Computed values

ordered AlSb₀.₅As₀.₅ [P4̄m2, No. 115], cobalt at the aluminum position, ordered alloy by r2SCAN+rVV10 with HSE06 band edges (remark: this method missed its lab check) => highest stable charge 0.00 e, lowest stable charge -1 e
α-quartz silicon dioxide, gallium at the silicon position neighboring arsenic at the silicon position, charge +1, spin 1/2, about C1 symmetry, nucleus: Si with 4 O at 1.59 to 1.70 Å, 1.7 Å from the atom with the most spin by DD-PBE0 on HSE06 geometries (remark: HSE06, which gave the structure, may spread the hole too far; the isotropic part lacks core polarization) => isotropic ²⁹Si hyperfine coupling a 31.1 MHz, axial ²⁹Si hyperfine coupling b (A∥ = a + 2b) -0.68 MHz